Zn2AuY3 in P4/mmm; HSE (remark: without LO-TO splitting); maximum zone-center phonon frequency (no LO-TO splitting): 157 cm^-1
PbSTe in P6_3mc, in the unit cell of SnSTe; rVV10 (remark: without LO-TO splitting); maximum zone-center phonon frequency (no LO-TO splitting): 196 cm^-1
GaAl3P2Bi2 in R3m, +1.5% (0001) biaxial strain; LDA (remark: without LO-TO splitting); maximum zone-center phonon frequency (no LO-TO splitting): 425 cm^-1
Pd7Co in Fm-3m; HSE (remark: without LO-TO splitting); maximum zone-center phonon frequency (no LO-TO splitting): 236 cm^-1
strontium pyroantimonate weberite; MACE-MPA-0 (machine-learned potential) (remark: without LO-TO splitting); maximum zone-center phonon frequency (no LO-TO splitting): 738 cm^-1
B5P3AsSb in R3m; MACE-MPA-0 (machine-learned potential) (remark: without LO-TO splitting); maximum zone-center phonon frequency (no LO-TO splitting): 599 cm^-1
TaNb2Ag6In3 in Cmmm; GGA-PBEsol (remark: without LO-TO splitting); maximum zone-center phonon frequency (no LO-TO splitting): 194 cm^-1
Ni3Mo in I4/mmm, in the unit cell of MoPt3; EAM (force field) (remark: without LO-TO splitting); maximum zone-center phonon frequency (no LO-TO splitting): 154 cm^-1
In6Ir in P4/mmm, -2% (001) biaxial strain; GGA-PBEsol (remark: without LO-TO splitting); maximum zone-center phonon frequency (no LO-TO splitting): 166 cm^-1
Mg3Pd6Ag2Au in C2/m, -0.8% biaxial strain in the (001) plane; GGA-PBEsol (remark: without LO-TO splitting); maximum zone-center phonon frequency (no LO-TO splitting): 262 cm^-1
CuLa2LiO2Se2 in P-4m2; GGA-PBEsol (remark: without LO-TO splitting); maximum zone-center phonon frequency (no LO-TO splitting): 453 cm^-1
TaWTiC3 in Imm2; GGA-PBEsol (remark: without LO-TO splitting); maximum zone-center phonon frequency (no LO-TO splitting): 673 cm^-1